amorphous InGaZnO4 of low density (5.53 g/cm³), O atom (bonded to 1 In, 1 Ga and 2 Zn at 1.87 to 2.30 Å), defect-free, quenched sample 4
functional: r²SCAN
remark: such values missed their lab check; a learned potential made the glass
quadrupole coupling C_Q of ¹⁷O: -1.90 MHz
field-gradient asymmetry η: 0.46